Calculations on HfVO4 (P-421m) with PET-OMat-S (machine-learned potential) yield a B0 of 214 GPa.
With PET-OMat-S (machine-learned potential), we obtain for Nb2MoNi (P4/mmm) a B0 of 189 GPa.
Calculations on La2NiCu (Fm-3m) with SevenNet-0 (machine-learned potential) yield a B0 of 61 GPa.
With HSE06 hybrid DFT, we obtain for BaZnHgGa2 (Imm2) a B0 of 46 GPa.